Calculated properties

* layered hexagonal (held flat) AlN with Sc on 8.33% of the cation sites, clamped to the wurtzite phase's (0001) plane at +1% biaxial strain, one quasi-random Al44Sc4N48 cell: DFT-r2SCAN (remark: the same calculation in HSE06 missed its lab check) calculated band-gap energy (counting any defect levels) 3.02 eV
* P21/c Hf0.5Zr0.5O2 co-doped with 12.5% Y and 6.25% Ce on the cation sublattice, charge-compensated by vacancies on 3.12% of O sites, unstressed, disorder represented by a single Hf13Zr13Y4Ce2O62 quasirandom cell: DFT-HSE06 (remark: not checked against measurements; the monoclinic phase is strongly distorted) calculated band-gap energy (counting any defect levels) 3.91 eV